Calculated properties

Calculations on Y2PdPt4Al3 (space group P-4m2) with r2SCAN yield a σ_abs/V for a small spherical nanoparticle in water at λ = 400–700 nm of 21 μm²/μm³ and a σ_abs/V for a small spherical nanoparticle in water at λ = 700–1350 nm of 5.5 μm²/μm³. With r2SCAN, we obtain for intermetallic RbKIn₂Pb₂ (space group P4mm, No. 99) a σ_abs/V for a small spherical nanoparticle in water at λ = 400–700 nm of 14 μm²/μm³ and a σ_abs/V for a small spherical nanoparticle in water at λ = 700–1350 nm of 6.4 μm²/μm³. Calculations on Nb₄InC₂Sb (space group P6̄m2, No. 187) with r2SCAN yield a σ_abs/V for a small spherical nanoparticle in water at λ = 400–700 nm of 12 μm²/μm³ and a σ_abs/V for a small spherical nanoparticle in water at λ = 700–1350 nm of 5.2 μm²/μm³. Calculations on Pd2Al (space group Pnma) with r2SCAN yield a σ_abs/V for a small spherical nanoparticle in water at λ = 400–700 nm of 21 μm²/μm³ and a σ_abs/V for a small spherical nanoparticle in water at λ = 700–1350 nm of 4.6 μm²/μm³. Calculations on the yttrium copper arsenide Y₂CuAs₂ (space group P6₃/mmc, No. 194) with r2SCAN yield a σ_abs/V for a small spherical nanoparticle in water at λ = 400–700 nm of 17 μm²/μm³ and a σ_abs/V for a small spherical nanoparticle in water at λ = 700–1350 nm of 3.4 μm²/μm³. Calculations on intermetallic SrNi₂Zn₂ (space group Fddd, No. 70) with r2SCAN yield a σ_abs/V for a small spherical nanoparticle in water at λ = 400–700 nm of 21 μm²/μm³ and a σ_abs/V for a small spherical nanoparticle in water at λ = 700–1350 nm of 5.2 μm²/μm³. With r2SCAN, we obtain for LaAu2Al4Si (space group P4/nmm) a σ_abs/V for a small spherical nanoparticle in water at λ = 400–700 nm of 12 μm²/μm³ and a σ_abs/V for a small spherical nanoparticle in water at λ = 700–1350 nm of 6.1 μm²/μm³. Calculations on intermetallic YPd₂Al₉ (space group I4₁/amd, No. 141) with r2SCAN yield a σ_abs/V for a small spherical nanoparticle in water at λ = 400–700 nm of 11 μm²/μm³ and a σ_abs/V for a small spherical nanoparticle in water at λ = 700–1350 nm of 2.9 μm²/μm³. Calculations on intermetallic ScMgZr₂ (space group Pmm2, No. 25) with r2SCAN yield a σ_abs/V for a small spherical nanoparticle in water at λ = 400–700 nm of 16 μm²/μm³ and a σ_abs/V for a small spherical nanoparticle in water at λ = 700–1350 nm of 4.1 μm²/μm³. With r2SCAN, we obtain for intermetallic Au₈Zn₂Al₃ (space group Cmmm, No. 65) a σ_abs/V for a small spherical nanoparticle in water at λ = 400–700 nm of 15 μm²/μm³ and a σ_abs/V for a small spherical nanoparticle in water at λ = 700–1350 nm of 1.8 μm²/μm³. With r2SCAN+rVV10, we obtain for Ba2InBiP (space group P21/m) a σ_abs/V for a small spherical nanoparticle in water at λ = 400–700 nm of 12 μm²/μm³ and a σ_abs/V for a small spherical nanoparticle in water at λ = 700–1350 nm of 4.7 μm²/μm³. Calculations on the calcium palladium telluride Ca₂Pd₆Te (space group C2/m, No. 12) with r2SCAN yield a σ_abs/V for a small spherical nanoparticle in water at λ = 400–700 nm of 21 μm²/μm³ and a σ_abs/V for a small spherical nanoparticle in water at λ = 700–1350 nm of 6.7 μm²/μm³.